* GaNO2Zn2 (Cmc21, #36): r²SCAN lattice thermal conductivity along the a axis at room temperature from the Boltzmann transport equation with r2SCAN 33.13 W/mK, r2SCAN lattice thermal conductivity κ_L in the b direction at room temperature from the phonon Boltzmann equation 37.38 W/mK, lattice thermal conductivity κ_L in the c direction at room temperature from the phonon BTE with the r2SCAN functional 40.20 W/mK, r2SCAN BTE mean free path Λ_50 at 50% thermal conductivity accumulation at room temperature 207.4 nm, direction-averaged phonon thermal conductivity of the isotopically pure crystal at room temperature from the Boltzmann transport equation with r2SCAN 38.99 W/mK, relative weight of four-phonon processes in the scattering of heat-conducting phonons at room temperature (r2SCAN Boltzmann transport) 7.3 %
* AlSc3Si2 (Cmcm, #63): r²SCAN width of the spectral range with hyperbolic behavior 0.00 eV, CIELAB chroma C*_ab 2, L* colour parameter 73, CIELAB a* -2, b* value 1, minimum plasma energy over polarizations 2.08 eV
* La2Zr2O7 (Fd-3m): HSE ε_inf 4.18, lowest optical phonon frequency at Γ 47 cm⁻¹, highest Γ-point phonon frequency including LO–TO splitting 747 cm⁻¹
* Ca2O8Pb3 (C2/m, #12): r²SCAN m*_e along the lightest axis 0.36 m_0, electron effective mass in the heaviest direction 0.42 m_0, vertical energy gap from the conduction band edge to the next band up 2.38 eV, minimum CB to CB+1 separation ΔE_min around the CBM 2.27 eV, energy separation between the CBM and the opposite-spin conduction band edge 0.00 eV, minimum eigenvalue of the hole effective-mass tensor 2.23 m_0
* BeGe2N4Zn (I-4, #82): HSE average volume per atom 10.2 Å3/atom
* CsHS3 (P21, #4): DD-RSH-CAM with spin-orbit coupling calculated energy gap 4.07 eV
* CuGeAsTe (R3m): r2SCAN+rVV10 net spin moment 0.00 μB/atom
* Mg2SSe2Zn (Cmc21, #36): HSE net spin moment 0.00 μB/atom
* ErO4Rb5 (Pmmn, #59): r2SCAN+rVV10 (remark: 4f levels left out) calculated energy gap 2.09 eV
* La5SbTe4 (I4/m, #87): r2SCAN+rVV10 G-modulus 28 GPa, modulus of elasticity in tension 72 GPa
* GaO4ScZn (P4122, #91), gap: G0W0: the Bethe-Salpeter equation (on r2SCAN's bands) S_1 exciton binding energy (BSE) 0.269 eV, energy separation from S_1 to the first bright excitonic state 0.000 meV, energy difference ΔE between the first non-dark singlet state and the lowest singlet state 0.000 meV, total oscillator strength per unit volume of the lowest-energy bright exciton 1.31 per nm³, oscillator strength f of the lowest-energy bright exciton, maximized over light polarization 2.0 per nm³
* TiIr3Al2 (P-3m1), (10-13) surface: r²SCAN WF 4.84 eV